Calculated properties

* Zn3BeS4 (#215): PBEsol bulk modulus 83 GPa
* Na2KSbSe3S (#8): r²SCAN bulk modulus 14 GPa
* AuNbTaHf (#139): PBEsol bulk modulus 176 GPa
* ReK2RbO4 (#82): SevenNet-0 (machine-learned potential) bulk modulus 32 GPa
* Ga4B3Sb7 (R3m): PBEsol bulk modulus 66 GPa
* Zn3In2Se6 (R3): PET-OMat-S+D3(BJ) (machine-learned potential) bulk modulus 42 GPa
* CaCu2SiS4 (#121): PET-OMAD-S (machine-learned potential) bulk modulus 64 GPa
* Ag4C2S5O (#1): PBEsol bulk modulus 27 GPa
* MgPdAgIn (F-43m): PBEsol bulk modulus 105 GPa
* Ga5Ti3 (#47): HSE06 bulk modulus 119 GPa
* Cu6TiIr (#123): PBEsol bulk modulus 181 GPa
* LuNa3BrCl5 (#1): PET-MAD-S 1.6 (machine-learned potential) bulk modulus 21 GPa
* V2TaTiGe2 (#99): SevenNet-0 (machine-learned potential) bulk modulus 159 GPa
* AuTi7 (#123): PBEsol bulk modulus 126 GPa
* TaNb2Co2Mo (Cmmm): PBEsol bulk modulus 228 GPa
* Ba2RhTaO6 (Fm-3m): HSE06 bulk modulus 182 GPa
* AlZn2Y3 (#123): PBEsol bulk modulus 68 GPa
* VRbCl6 (#216): MACE-MPA-0 (machine-learned potential) bulk modulus 5 GPa
* YMg2As2 (#164): HSE06 bulk modulus 70 GPa
* TaHf3C4 (#47): PET-OMAD-S (machine-learned potential) bulk modulus 252 GPa
* Ta2LiNaS4 (#164): PET-OMAD-S (machine-learned potential) bulk modulus 81 GPa
* In2RhY (#63): r²SCAN bulk modulus 96 GPa
* Na8Se3O (#221): LDA bulk modulus 32 GPa
* ZnPd6Mo (#123): HSE06 bulk modulus 188 GPa